First-principles data

crystal & space group & case & functional & remark & result \\
\hline
Au12Ag3Cu & P4/mmm, No. 123 & neutral Cu(Ag) (site 2 of 2), 32-atom simulation cell, with respect to the elemental phases & PBEsol & - & formation enthalpy 0.15 eV \\
In3Ga4P4As3 & R3m & Sn substituting for P (next to 4 In), 1 in 12 & PBEsol & doubtful: it relaxed to a cell whose proportions differ from the given one's by over 8% & calculated occupied-unoccupied gap 0.000 eV \\